crystal & space group & theory & electronic permittivity in HSE06 \\
\hline
monoclinic Ca1 Cr1 O7 P2 & Cc, monoclinic & HSE06, on the structure from r²SCAN+U & 2.77 \\